Simulation summary

r²SCAN run on CoCu₃Ni [Cm, #8] finished: mass density = 9.107 g/cm^3, mean nearest-neighbour (NN) spacing = 2.462 Å, cell parameter a = 7.651 Å, cell length b = 3.637 Å, length of lattice vector c = 5.391 Å, β (conventional cell) = 131.5 degrees
GGA-PBEsol run on Li₃AgHg₂Si₂Se₈ [P1, #1] finished: mass density = 5.244 g/cm^3, mean nearest-neighbour (NN) spacing = 2.387 Å, cell parameter a = 6.745 Å, cell length b = 7.126 Å, length of lattice vector c = 8.024 Å, mean Li–neighbor distance (4 nearest neighbors) = 2.521 Å
HSE06 run on ordered Cu₂SiTe₀.₅Se₂.₅ [P1, #1] finished: mass density = 5.270 g/cm^3, mean nearest-neighbour (NN) spacing = 2.343 Å, cell parameter a = 6.741 Å, cell length b = 6.827 Å, length of lattice vector c = 6.882 Å, mean Se–neighbor distance (4 nearest neighbors) = 2.409 Å
r2SCAN+D3(BJ) run on Sn3GeS4Se4 [P222] finished: mass density = 3.993 g/cm^3, mean nearest-neighbour (NN) spacing = 2.410 Å, cell parameter a = 6.249 Å, cell length b = 6.428 Å, length of lattice vector c = 9.039 Å, mean Sn–neighbor distance (4 nearest neighbors) = 2.460 Å